First-principles data

## Ba3InN (Pm-3m)
PBE results
theoretical VBM–CBM gap: 0.00 eV

## Pb3ErRhO6 (R-3c)
r²SCAN results
remark: 4f levels left out
theoretical VBM–CBM gap: 1.53 eV

## CsLaSeS (P3m1)
r²SCAN+rVV10 results
theoretical VBM–CBM gap: 2.72 eV

## TaOCl2 (P2/m)
r²SCAN+rVV10 results
theoretical VBM–CBM gap: 1.08 eV